Calculated properties

compound	symmetry	case	functional	result	lab value
AsSbSeTe2	Imm2, orthorhombic	-	PBEsol	ρ 6.616 g/cc; mean NN distance 2.926 Å; unit cell dimension a 4.215 Å; unit cell dimension b 5.979 Å; lattice parameter c 21.14 Å; average As-site bond length (6 nearest neighbors) 2.956 Å	-
CoRu	P3m1, trigonal	-	PBE	ρ 10.70 g/cc; mean NN distance 2.524 Å; unit cell dimension a 2.649 Å; lattice parameter c 12.26 Å; average Co-site bond length (12 nearest neighbors) 2.587 Å	-
ordered Sb2Se0.75S0.25	P3m1, trigonal	-	PBE+D3(BJ)	ρ 6.400 g/cc; mean NN distance 2.872 Å; unit cell dimension a 4.094 Å; lattice parameter c 22.22 Å; mean distance between the Sb site and its first-shell neighbors 2.964 Å	-
InLi3Se2	Cmme	at 1.5 GPa	PBEsol	ρ 3.498 g/cc; mean NN distance 2.550 Å; minimum first-shell distance around Li 2.542 Å; distance from Li to its farthest first-shell neighbor 2.678 Å; volume strain ε_V -21.00 %	-
Li2SrSi2	I4/mmm, tetragonal	-	r2SCAN	ρ 2.450 g/cc; mean NN distance 2.668 Å; unit cell dimension a 4.355 Å; lattice parameter c 11.27 Å; average Li-site bond length (4 nearest neighbors) 2.748 Å	-
ZnFeAsCl	Cm, monoclinic	-	PBE+D3(BJ)	ρ 4.318 g/cc; mean NN distance 2.379 Å; unit cell dimension a 14.53 Å; unit cell dimension b 4.037 Å; lattice parameter c 6.905 Å; conventional unit-cell parameter β 118.4 degrees	-
ZnGeN2	P3m1, trigonal	-	PBE	ρ 5.751 g/cc; mean NN distance 1.893 Å; unit cell dimension a 3.214 Å; lattice parameter c 5.358 Å; minimum pair distance r_min around Zn sites 1.987 Å	-
Co3PdGe2Si2	Pm, monoclinic	-	PBE	ρ 7.550 g/cc; mean NN distance 2.330 Å; unit cell dimension a 5.358 Å; unit cell dimension b 3.244 Å; lattice parameter c 6.132 Å; conventional unit-cell parameter β 90.89 degrees	-
rocksalt TiN	-	-	PBEsol	ρ 5.528 g/cc; mean NN distance 2.102 Å; unit cell dimension a 4.205 Å; average N-site bond length (6 nearest neighbors) 2.102 Å	density 5.43 g/cm³ (face-centred cubic), a = 4.25 Å (rock-salt, annealed at 1700 C)
Sn2Cu3Au3	Pmm2, orthorhombic	-	PBEsol	ρ 12.75 g/cc; mean NN distance 2.695 Å; unit cell dimension a 4.245 Å; unit cell dimension b 5.841 Å; lattice parameter c 5.351 Å; average Au-site bond length (12 nearest neighbors) 2.881 Å	-
TiSi3O8	Pmm2, orthorhombic	-	PBE	ρ 4.135 g/cc; mean NN distance 1.796 Å; unit cell dimension a 6.134 Å; unit cell dimension b 6.142 Å; lattice parameter c 5.545 Å; average Ti-site bond length (6 nearest neighbors) 1.924 Å	-
Nb3Sb	Pm-3n	+2% uniaxial strain along [110]	PBE	ρ 8.937 g/cc; mean NN distance 2.723 Å; minimum first-shell distance around Sb 2.951 Å; distance from Sb to its farthest first-shell neighbor 2.992 Å; mean transverse normal strain -0.574 %	unstrained Nb3Sb (β-W, Pm-3n): density 8.83 g/cm³